{"formula": "hydroxylated monoclinic HfO2(-111), with 2.3 terminal OH, 2.3 bridging OH and 2.3 H2O per nm²", "case": "one impact of a neutral 50 eV Ar atom, incidence: normal, impact parameters: 1.16 Å (H, 0.2 Å above origin) and 1.18 Å (O, 0.3 Å below origin), slab temperature: 0 K, depth origin: topmost host atom, positive downward", "xc": "r2SCAN molecular dynamics", "remark": "the total energy wasn't well conserved; one trajectory, not a mean", "kinetic energy of the impinging particle at a simulation time of 176.5 fs [eV]": 8.66}
{"formula": "uncovered TiN(100) substrate", "case": "one impact of a neutral 25 eV Ar atom, 0° incidence (along the surface normal), flight line 1.08 Å from N at the top and 1.12 Å from Ti 0.2 Å beneath the top, slab temperature 0 K, depth = distance below the highest host atom, negative if above", "xc": "r2SCAN molecular dynamics", "remark": "one trajectory, not a mean", "kinetic energy of the impinging particle at a simulation time of 1.2 fs [eV]": 25.03, "kinetic energy of the impinging particle at a simulation time of 7.1 fs [eV]": 25.01, "kinetic energy of the impinging particle at a simulation time of 13 fs [eV]": 24.80, "kinetic energy of the impinging particle at a simulation time of 19 fs [eV]": 23.23, "kinetic energy of the impinging particle at a simulation time of 25.5 fs [eV]": 15.89, "kinetic energy of the impinging particle at a simulation time of 30.4 fs [eV]": 6.91}
{"formula": "mixed H/F-terminated Si(111) obtained by exchanging 7.8 H per nm² for F on the fully H-capped top Si atoms", "case": "one impact of a neutral 50 eV Ar atom, incident along the surface normal, on a trajectory passing 1.72 Å from the F atom 1.6 Å above the top and 1.72 Å from the Si atom at the top, substrate at 0 K, depth measured down from the topmost host atom, negative above it", "xc": "r2SCAN molecular dynamics", "remark": "one trajectory, not a mean", "kinetic energy of the impinging particle at a simulation time of 27.7 fs [eV]": 18.47, "kinetic energy of the impinging particle at a simulation time of 28.7 fs [eV]": 12.83, "kinetic energy of the impinging particle at a simulation time of 115.2 fs [eV]": 0.81, "kinetic energy of the impinging particle at a simulation time of 212.3 fs [eV]": 0.07, "kinetic energy of the impinging particle at a simulation time of 338.3 fs [eV]": 0.06, "kinetic energy of the impinging particle at a simulation time of 506.3 fs [eV]": 0.12}
{"formula": "uncovered MgO(100) substrate", "case": "one impact of a neutral 25 eV Ar atom, incident along the normal, aimed at a point 0.1 Å from the middle of the widest gap between the top atoms, on a line that passes 1.40 Å from O at the top and 1.45 Å from Mg at the top, slab at 0 K, depths below the host's highest atom, negative above it", "xc": "r2SCAN molecular dynamics", "remark": "the total energy wasn't well conserved; one trajectory, not a mean", "kinetic energy of the impinging particle at a simulation time of 37.1 fs [eV]": 2.46, "kinetic energy of the impinging particle at a simulation time of 80 fs [eV]": 0.02, "kinetic energy of the impinging particle at a simulation time of 129.6 fs [eV]": 7.13, "kinetic energy of the impinging particle at a simulation time of 149.4 fs [eV]": 10.25, "kinetic energy of the impinging particle at a simulation time of 158.6 fs [eV]": 10.45, "kinetic energy of the impinging particle at a simulation time of 176.8 fs [eV]": 10.45}